{"formula": "ZrSi", "sg": "Cmmm", "xc": "DFT (PBEsol)", "density of states within about 0.2 eV of the Fermi level [states/eV per atom]": 0.470}
{"formula": "TaMo₃S₅Se₃", "sg": "Pm", "case": "-1.5% uniaxial strain along [001]", "xc": "PBE+rVV10L", "density of states within about 0.4 eV of the Fermi level [states/eV per atom]": 0.231}